The (001) surface of MnAl2Ge in Cmcm (3.9 Å film) was studied in HSE06, where its mean density of states in a window of roughly ±0.2 eV centred on EF equals 0.412 states/eV per atom, its near-EF spin polarization equals -1.46 % and its maximum site-projected spin moment equals 2.908 μ_B.

Within HSE06, sulfur-site chlorine (Cl_S) (next to 1 Hf and 2 V) in a sheet of Hf2VS4Te2 (on 1 of 12 sublattice sites) is found to have a maximum site-projected spin moment of 1.786 μ_B.